First-principles data

Compound	System	Theory	Remark	Enthalpy barrier at 298 K with respect to the free reactants on the doublet potential energy surface [kJ mol⁻¹]
the gas-phase abstraction Ni(tmeda)Cl2 + F → Ni(CH3N(CH2)CH2CH2N(CH3)CH3)Cl2 + HF	tmeda: tetramethylethylenediamine	PW6B95-D3(BJ)//ωB97X-D3(BJ)	the same calculation in ωB97M-V missed its lab check on activation energies; spin-contaminated; part of the path wasn't followed, so the barrier may be higher	-82.2